Calculated properties

BaCaCu4O6 (P21/m); r2SCAN; density 5.190 g/cc; mean distance to the closest neighbouring atom 1.929 Å; lattice constant a 3.794 Å; cell parameter along the b axis 9.798 Å; c 9.101 Å; lattice angle β of the conventional cell 93.76 degrees
tetragonal B2 N4 P1 Sb3 (I-4m2, No. 119); r2SCAN; density 5.729 g/cc; mean distance to the closest neighbouring atom 1.932 Å; lattice constant a 3.080 Å; c 28.96 Å; average of the 4 shortest interatomic distances from the Sb site 2.358 Å
Ag (Im-3m), +3.6% uniaxial strain along [001]; r2SCAN; density 10.32 g/cc; mean distance to the closest neighbouring atom 2.827 Å; minimum first-shell coordination distance d_min of Ag 2.827 Å; largest Ag–ligand distance in the first coordination shell 2.827 Å; mean ε_trans -2.001 %; vs lab value: unstrained Ag (phase not stated): density 10.5 g/cm³ (293 K, cubic)
Pb3Si13 (R3m); r2SCAN; density 4.406 g/cc; mean distance to the closest neighbouring atom 2.402 Å; lattice constant a 4.021 Å; c 79.65 Å; average of the 4 shortest interatomic distances from the Pb site 2.589 Å
orthorhombic Co4 La3 Lu1 Sn2 (Amm2, No. 38); PBEsol; density 8.740 g/cc; mean distance to the closest neighbouring atom 2.603 Å; lattice constant a 3.972 Å; cell parameter along the b axis 10.02 Å; c 10.17 Å; average distance from the Co site to its first coordination shell 2.780 Å
orthorhombic Cu1 Li7 (Cmmm, No. 65); r2SCAN; density 1.277 g/cc; mean distance to the closest neighbouring atom 2.736 Å; d_min(Cu–any atom) 2.610 Å
monoclinic Al1 Ga2 P1 Te3 (Cm, No. 8); r2SCAN; density 4.927 g/cc; mean distance to the closest neighbouring atom 2.495 Å; lattice constant a 13.58 Å; cell parameter along the b axis 4.068 Å; c 7.169 Å; lattice angle β of the conventional cell 99.00 degrees
monoclinic Al1 As1 In2 N2 (Cm, No. 8); r2SCAN; density 5.888 g/cc; mean distance to the closest neighbouring atom 2.095 Å; lattice constant a 12.15 Å; cell parameter along the b axis 3.544 Å; c 5.093 Å; lattice angle β of the conventional cell 112.4 degrees
Co6NiTa2Si2 (P3m1); r2SCAN; density 10.51 g/cc; mean distance to the closest neighbouring atom 2.344 Å; lattice constant a 3.929 Å; c 9.814 Å; average distance from the Ta site to its first coordination shell 2.567 Å
orthorhombic Nb1 Ta2 W5 (Cmmm, No. 65); r2SCAN; density 17.25 g/cc; mean distance to the closest neighbouring atom 2.773 Å; lattice constant a 6.414 Å; cell parameter along the b axis 12.85 Å; c 6.419 Å
cubic Cu3 F1 O4 S1 (P-43m, No. 215); r2SCAN; density 5.104 g/cc; mean distance to the closest neighbouring atom 1.827 Å; lattice constant a 4.633 Å; average of the 6 shortest interatomic distances from the Cu site 2.263 Å
cubic Co1 Ni3 Se4 (P-43m, No. 215), -1.5% biaxial strain in the (110) plane; PBEsol; density 6.564 g/cc; mean distance to the closest neighbouring atom 2.283 Å; minimum first-shell coordination distance d_min of Se 2.274 Å; largest Se–ligand distance in the first coordination shell 2.339 Å; strain along the (110) plane normal 1.406 %
monoclinic ordered AgAlSe0.5S1.5 (C2/m, No. 12); PBEsol; density 3.218 g/cc; mean distance to the closest neighbouring atom 2.302 Å; lattice constant a 12.03 Å; cell parameter along the b axis 5.971 Å; c 13.98 Å; lattice angle β of the conventional cell 113.9 degrees
tetragonal Fe7 Ge1 (I4/mmm, No. 139); r2SCAN; density 8.103 g/cc; mean distance to the closest neighbouring atom 2.471 Å; lattice constant a 4.076 Å; c 11.43 Å; average of the 14 shortest interatomic distances from the Ge site 2.664 Å
tetragonal Cd2 Mg3 S6 Zn1 (P-4m2, No. 115); HSE06; density 3.331 g/cc; mean distance to the closest neighbouring atom 2.446 Å; lattice constant a 4.026 Å; c 17.08 Å; average of the 4 shortest interatomic distances from the S site 2.467 Å
Ti2Pt3 (Cmcm); r2SCAN; density 14.51 g/cc; mean distance to the closest neighbouring atom 2.638 Å; lattice constant a 14.18 Å; cell parameter along the b axis 4.751 Å; c 4.628 Å; average of the 12 shortest interatomic distances from the Pt site 2.815 Å
tetragonal Al1 Nb4 Ti5 (P4/mmm, No. 123); r2SCAN; density 6.170 g/cc; mean distance to the closest neighbouring atom 2.800 Å; lattice constant a 3.281 Å; c 15.95 Å; average of the 14 shortest interatomic distances from the Nb site 3.005 Å
tetragonal Ge1 Ta1 Ti1 (P4/nmm, No. 129); r2SCAN; density 9.766 g/cc; mean distance to the closest neighbouring atom 2.628 Å; lattice constant a 3.774 Å; c 7.197 Å; average of the 5 shortest interatomic distances from the Ti site 2.705 Å
Sn7Si2C3 (P3m1); r2SCAN; density 5.891 g/cc; mean distance to the closest neighbouring atom 2.352 Å; lattice constant a 3.311 Å; c 27.41 Å; average distance from the Sn site to its first coordination shell 2.856 Å
Hf8Ru3Ni (P4/mmm); r2SCAN; density 13.54 g/cc; mean distance to the closest neighbouring atom 2.790 Å; lattice constant a 3.235 Å; c 20.98 Å; average of the 8 shortest interatomic distances from the Ni site 2.777 Å
cubic Al2 Ni1 Rh1 (Fm-3m, No. 225); r2SCAN; density 7.096 g/cc; mean distance to the closest neighbouring atom 2.540 Å; lattice constant a 5.865 Å; average of the 8 shortest interatomic distances from the Rh site 2.540 Å
tetragonal Ge1 Hf1 Ni1 Si1 (P4/nmm, No. 129); r2SCAN; density 9.183 g/cc; mean distance to the closest neighbouring atom 2.506 Å; lattice constant a 3.749 Å; c 8.696 Å; average of the 12 shortest interatomic distances from the Ni site 2.607 Å
monoclinic Ba2 Bi1 Mg2 O1 P1 (Cm, No. 8); r2SCAN; density 5.268 g/cc; mean distance to the closest neighbouring atom 2.502 Å; lattice constant a 12.49 Å; cell parameter along the b axis 4.413 Å; c 7.815 Å; lattice angle β of the conventional cell 122.0 degrees
hexagonal Ni5 Ti1 (P6_3/mmc, No. 194); r2SCAN; density 8.253 g/cc; mean distance to the closest neighbouring atom 2.402 Å; lattice constant a 4.586 Å; c 15.08 Å; d_min(Ni–any atom) 2.245 Å
rhombohedral Ca4 Se5 Zn1 (R-3m, No. 166); r2SCAN; density 4.182 g/cc; mean distance to the closest neighbouring atom 2.891 Å; lattice constant a 4.117 Å; c 50.35 Å; average of the 6 shortest interatomic distances from the Zn site 2.763 Å
rhombohedral Be1 S1 Te3 Zn3 (R3m, No. 160); r2SCAN; density 5.224 g/cc; mean distance to the closest neighbouring atom 2.379 Å; lattice constant a 8.249 Å; c 10.03 Å; average of the 4 shortest interatomic distances from the Zn site 2.566 Å
orthorhombic Fe1 Nb2 Ta3 (Cmmm, No. 65), spins alternating (001) planes; r2SCAN; density 12.86 g/cc; mean distance to the closest neighbouring atom 2.754 Å
hexagonal Cr1 Hf2 N1 (P6_3/mmc, No. 194); r2SCAN (remark: not the ground state); density 11.38 g/cc; mean distance to the closest neighbouring atom 2.416 Å; lattice constant a 3.155 Å; c 14.31 Å; average of the 3 shortest interatomic distances from the Hf site 2.257 Å
monoclinic Cr1 N4 Sc3 (P2/c, No. 13); r2SCAN (remark: not the ground state); density 4.674 g/cc; mean distance to the closest neighbouring atom 2.178 Å; lattice constant a 5.393 Å; cell parameter along the b axis 6.253 Å; c 5.427 Å; lattice angle β of the conventional cell 109.5 degrees
TaP2 (P6/mmm); r2SCAN; density 9.197 g/cc; mean distance to the closest neighbouring atom 2.537 Å; lattice constant a 4.155 Å; c 2.933 Å; average of the 3 shortest interatomic distances from the P site 2.399 Å; vs lab value: TaP2 (NbAs2 type, C2/m): density 8.41 g/cm³
HfAuZn4 (F-43m); r2SCAN; density 11.27 g/cc; mean distance to the closest neighbouring atom 2.684 Å; lattice constant a 7.215 Å; average of the 6 shortest interatomic distances from the Zn site 2.551 Å
rhombohedral N5 V1 Zr4 (R-3m, No. 166); r2SCAN; density 7.075 g/cc; mean distance to the closest neighbouring atom 2.236 Å; lattice constant a 3.200 Å; c 38.58 Å; average of the 6 shortest interatomic distances from the V site 2.167 Å